PtAg2 (P2/m), (100) surface, 13.9 Å film by r²SCAN → ⟨dNN⟩ 2.787 Å, geometric slab thickness excluding atomic radii 11.97 Å, shortest nearest-neighbor distance 2.707 Å
HfZr3N4 (P4/mmm) by PET-OMAD-S (machine-learned potential) → Voigt–Reuss–Hill shear modulus 139.5 GPa, Young's modulus (Voigt–Reuss–Hill average) 353.0 GPa, single-crystal elastic constant C11 427.1 GPa, single-crystal elastic constant C12 223.2 GPa, single-crystal elastic constant C13 101.3 GPa, single-crystal elastic constant C33 552.8 GPa